Calculated properties

ring-opening reaction of cyclo[CCCHCH(O)CH]* to adsorbed CHCCCHCHO over Rh(100) | RPBE//rev-vdW-DF2 | energy barrier for the surface reaction from the adsorbed initial state 1.03 eV
reaction Co(acac)2* → Co(acac)* + acac* on Si-terminated CoSi2(111) precovered with 2.7 acac per nm², 1.49 nm² cell, acac: acetylacetonate | RPBE//rev-vdW-DF2 (remark: an adsorbed state may be short-lived; the barrier may be far too high, as the path may not begin at the reactant's lowest pose; the layer rearranges into a higher form than its reference, and a lower one may exist; the search may have missed a lower arrangement of the layer; the reactant is unbound in this method, so this means little) | energy barrier for the surface reaction from the adsorbed initial state 4.00 eV